Th2N2Se (I4/mmm, no. 139), Br incorporated on the Se sublattice (BrSe), 1 in 5 by PBEsol → calculated largest eigenvalue gap in the neighborhood of the Fermi level 1.793 eV, calculated HOMO-LUMO gap 0.000 eV
WMo3Te8 (Pmm2, no. 25), neutral vacancy on the Te sublattice (VTe) (site 2 of 4), 24-atom cell by PBE0@PBE → calculated largest eigenvalue gap in the neighborhood of the Fermi level 1.451 eV, calculated HOMO-LUMO gap 1.451 eV
BeMg2S2Se (P3m1), neutral Se-on-S antisite (next to 3 Be and 1 Mg), 24-atom cell by r2SCAN → calculated largest eigenvalue gap in the neighborhood of the Fermi level 3.059 eV, calculated HOMO-LUMO gap 3.059 eV
ZrTi3O8 (P1), neutral O vacancy (site 6 of 8), 24-atom cell by HSE06 → calculated largest eigenvalue gap in the neighborhood of the Fermi level 2.869 eV, calculated HOMO-LUMO gap 1.047 eV
WMoSe2Te2 (P-6m2) by LDA → calculated largest eigenvalue gap in the neighborhood of the Fermi level 0.423 eV, calculated HOMO-LUMO gap 0.423 eV
Mg2ZnO3 (P-3m1, no. 164) by PW91+U → calculated largest eigenvalue gap in the neighborhood of the Fermi level 3.313 eV, calculated HOMO-LUMO gap 3.313 eV
PbSiC2 (R3m, no. 160), neutral antisite Pb on the Si sublattice (PbSi), under -1% of biaxial strain in the (0001) plane (on the ordered crystal's own axes), 28-atom cell by HSE06@PBE → calculated largest eigenvalue gap in the neighborhood of the Fermi level 1.357 eV, calculated HOMO-LUMO gap 1.357 eV
HfZrS4 (P2/m, no. 10) by PBE0@PBE → calculated largest eigenvalue gap in the neighborhood of the Fermi level 2.522 eV, calculated HOMO-LUMO gap 2.522 eV
La3CuGeSe7 (P63, no. 173), As incorporated on the Se sublattice (AsSe) (site 1 of 3), 1 in 14 by PBEsol → calculated largest eigenvalue gap in the neighborhood of the Fermi level 1.039 eV, calculated HOMO-LUMO gap 0.000 eV [experiment: undoped La3CuGeSe7 (hexagonal, P63): band gap = 2.0 eV (approximate value)]
GaAlSb2 (R3m, no. 160) by PBE0 → calculated largest eigenvalue gap in the neighborhood of the Fermi level 1.753 eV, calculated HOMO-LUMO gap 1.753 eV
YScAlN3 (P3m1) by WC → calculated largest eigenvalue gap in the neighborhood of the Fermi level 0.256 eV, calculated HOMO-LUMO gap 0.256 eV
GaAlN2 (P3m1, no. 156), neutral interstitial Ga (Ga(i)), 36-atom cell by PBE0@PBE (remark: doubtful) → calculated largest eigenvalue gap in the neighborhood of the Fermi level 1.628 eV
Li2ZnOSe (P4/mmm, no. 123) by HSE06 → calculated largest eigenvalue gap in the neighborhood of the Fermi level 1.248 eV, calculated HOMO-LUMO gap 1.248 eV
Ga2AlAsSb2 (Imm2), Si substituting for Al, 1 in 5 by PBEsol+D3(BJ) → calculated largest eigenvalue gap in the neighborhood of the Fermi level 0.289 eV, calculated HOMO-LUMO gap 0.000 eV
Mo3WS8 (Imm2, no. 44), neutral vacancy on the S sublattice (VS) (site 2 of 4), 24-atom cell by HSE06@PBE → calculated largest eigenvalue gap in the neighborhood of the Fermi level 0.713 eV, calculated HOMO-LUMO gap 0.713 eV
HfZr2TiO8 (P2, no. 3), As incorporated on the O sublattice (AsO) (site 4 of 4), 12.5% As by mBJ → calculated largest eigenvalue gap in the neighborhood of the Fermi level 1.178 eV, calculated HOMO-LUMO gap 0.000 eV